DFT results

According to RPBE, the (100) facet of lautite (CuAsS) (space group Pnma) has a hydrogen adsorption energy calculated with the RPBE functional of 0.11 eV, a DFT-RPBE OH adsorption energy of 1.13 eV and a DFT-RPBE adsorption energy of atomic hydrogen minus that of OH of -1.02 eV.

According to RPBE, the Tb2MgNi2Cd2(010) surface (space group Cmmm) has a hydrogen adsorption energy calculated with the RPBE functional of -0.09 eV.